Q: What does PBEsol ΔSCF on r2SCAN+rVV10 geometries give for a Cl atom (bonded to Hf, and to Si of the surface) of intact adsorbed HfCl4 on bare Si(111), with adatoms and rest atoms (2×2) (coverage 0.65 per nm²) (remark: not checked against measurements; the real surface's full reconstruction is left out; partly dissociated, with a bond stretched by over 18%; at best metastable, as a reacted form is lower)?
A: The Cl 2p3/2 core-electron binding energy shift (ΔCEBE) relative to Cl bound to Hf in an isolated HfCl4 molecule is -2.03 eV.

Task: estimate the r2SCAN+rVV10 result for the reaction Si-H + NH3 → Si-NH2 + H2 of one molecule with one Si-H bond in hydrogenated a-Si containing 10 atomic percent hydrogen (represented by H12Si108) (at one 1.5 Å bond picked as typical, with the attacked Si bonded to H at 1.50, Si at 2.33, Si at 2.35 and Si at 2.48 Å, and the leaving H to 1 Si, at the transition state) (remark: a learned potential made the glass; the highest of 2 saddles).
Answer: partial charge of the attacked silicon from Bader analysis 0.52 e, Bader charge on the leaving H atom -0.41 e, Bader charge of the molecule-derived N -1.50 e and net atomic charge of the transferred H from Bader analysis 0.33 e

Q: What does r²SCAN give for Ca replacing W in trigonal W2C (P-31m)?
A: The Bader charge on Ca is 1.19 e, the local magnetic moment on Ca is 0 μB, the trace of the relaxation volume tensor is 6.8 Å^3 and the nearest Ca–C separation is 2.23 angstrom.

Task: estimate the r2SCAN with semicore states result for an O atom (bonded to 2 In and 1 Zn at 2.02 to 2.12 Å) in amorphous mixed oxide of indium, gallium and zinc in the atomic proportions 10:1:1 (quenched sample no. 6, free of defects) (remark: such values missed their lab check; a learned potential made the glass).
Answer: ¹⁷O QCC (C_Q) 2.77 MHz

Q: What does r2SCAN on HSE06 geometries give for the Al–K complex (Al_Si–K_i) in alpha-quartz SiO2 (charge +1, spin 1/2, about C1 symmetry, nucleus: Al with 4 O at 1.68 to 1.79 Å, part of the defect, 1.79 Å from the atom with the most spin) (remark: HSE06, which gave the structure, may spread the hole too far; the isotropic part lacks core polarization)?
A: The isotropic hyperfine parameter a for ²⁷Al is -26.3 MHz and the b(²⁷Al) = (A_∥ − A_iso)/2 is -0.42 MHz.

Q: What does r²SCAN give for the C–vacancy complex (C_Al–V_O) in alpha-Al2O3 (R-3c) (net magnetization 0 μB (q = +1), 1 μB (q = 0), metastable geometry for q = 0) (remark: one charge is never the lowest (negative U))?
A: The ΔQ (+1/0) is 1.44 amu^½ Å and the largest atom displacement on changing charge state, +1/0 is 0.16 angstrom.

Task: estimate the optB88-vdW//rev-vdW-DF2 result for the decomposition of CHCHCHC* into CCHCHC* and H* over the Mo/Si-terminated (110) facet of MoSi2 in its tetragonal phase (remark: not checked against measurements).
Answer: reaction energy for separately adsorbed reactants and products 0.05 eV

Task: estimate the DD-PBE0 on HSE06 geometries result for the F–N complex (F_O–N_O) in polar orthorhombic HfO2 (Pca21) (charge +1, spin 1/2, on the O site with 3 Hf at a mean 2.10 Å and the O site with 3 Hf at a mean 2.10 Å, about C1 symmetry, nucleus: O with 3 Hf at 2.03 to 2.15 Å, 2.81 Å from the atom with the most spin) (remark: the electron may be partly the host's own).
Answer: ¹⁷O A_iso -9.13 MHz, uniaxial hyperfine constant b of the oxygen-17 nucleus (A∥ = a + 2b) -4.00 MHz, nuclear quadrupole coupling constant of ¹⁷O 1.88 MHz and Voronoi spin population of the atom 0.022 electrons

Task: estimate the r2SCAN on r2SCAN+rVV10 geometries result for the reaction Si-O + CH3OH → Si-OCH3 + H-O of one molecule with one Si-O bond in a-SiO2 (1 OH per 6 Si, Si36O75H6 supercell) (on average for 3 bonds taken as representative) (remark: barely checked against measurements; the glass is a bond-switching model; probably about 0.2 eV too low, to judge by coupled cluster on molecules; at some sites it includes a lasting rearrangement of the glass; at some sites a higher saddle may lie on the way).
Answer: E_TS (vs. free gas + empty glass) 1.92 eV

Q: What does r2SCAN+rVV10//rev-vdW-DF2 give for the reaction Al(C2H5)* → Al* + C2H5* on Al/Cu-terminated η2-CuAl(001) (axes b < c < a) (remark: this method puts whole depositions too far uphill)?
A: The reaction energy for separately adsorbed reactants and products is -0.18 eV.

Task: estimate the HSE06-D3(BJ)//r2SCAN+rVV10 result for the etch step (*Ge)(*Si)(*SiH)GeF + HF(g) → (*Ge)(*Si)GeF2 + *SiH2 (HF breaking the Ge-Si dimer bond) on Si0.5Ge0.5(100)-2×1 with one H saturating the dangling bond of each dimer atom (Ge centre, starting bond lengths Ge–F 1.77 Å, Ge–Si 2.40 Å, Ge–Si 2.46 Å, Ge–Ge 2.44 Å, 2.46 Å bond cleaved, surface area per cell 1.22 nm²) (remark: r2SCAN+rVV10 missed its lab check on barriers; one random arrangement of the alloy).
Answer: energy barrier from the adsorbed reactants to the transition state 1.66 eV, ΔE_TS vs. isolated reactants 1.17 eV and ΔE‡_rev 1.78 eV

Q: What does rev-vdW-DF2 give for an ordered monolayer of the silanetriol C4H12O3Si (O-H* + R-Si(OH)3 → O-Si(OH)2R* + H2O, R = butyl) on 4H-SiC(0001) surface with 1 ML OH (one per outermost Si atom) (packing density 4.07 molecules/nm², 1 per supercell) (remark: this kind of calculation missed its lab check; on the hexagonally stacked one of this polytype's two terraces; such tilts were far too large; the silanes aren't cross-linked)?
A: The chain tilt θ_t away from the perpendicular to the surface is 21 °.

Task: estimate the HSE06 on r2SCAN geometries result for an O atom (bonded to 2 In and 1 Ga; 3.42 Å from the defect) at interstitial H (charge +1; as a hydroxyl; nearest metals Zn at 2.6 Å, In at 2.6 Å, In at 2.7 Å, Zn at 2.9 Å and Ga at 3.2 Å) in non-crystalline InGaZnO4 formed by cooling at 270 kelvin per picosecond (remark: such values missed their lab check; a learned potential made the glass; includes a lasting rearrangement of the glass).
Answer: ¹⁷O QCC (C_Q) 5.81 MHz

Q: What does r2SCAN+rVV10//rev-vdW-DF2 give for the surface step ZrF4* + AlCl2* → AlCl2F* + ZrF3* at the Al-terminated (110) facet of D0_23-type ZrAl3 (remark: the same calculation in rev-vdW-DF2 missed its lab check)?
A: The transition-state energy relative to the separately adsorbed reactants is 0.72 eV.

Task: estimate the HSE06-D3//r2SCAN+rVV10 result for ClF3 adsorbate on a hydroxylated Y2O3(111) surface (bixbyite structure) with a bridging OH coverage of 3.1 per nm² (undissociated, 0.52 molecules/nm²) (remark: not checked against measurements; at best metastable, as a reacted form is lower in r2SCAN+rVV10).
Answer: adsorption energy, defined as E(adsorbate/surface) − E(surface) − E(free adsorbate) -2.13 eV

Q: What does RPBE give for Cl diffusion along the (11-21)[1-100] symmetric tilt grain boundary in hcp Ru (remark: the same calculation in r2SCAN missed its lab check)?
A: The migration energy of the Cl–vacancy pair on Ru sites along [1-100] is 2.10 eV, the migration energy of the Cl–vacancy pair on Ru sites along [11-2-6] is 2.24 eV, the diffusion barrier of the Cl interstitial or interstitialcy along [1-100] is 0.81 eV and the diffusion barrier of the Cl interstitial or interstitialcy along [11-2-6] is 0.92 eV.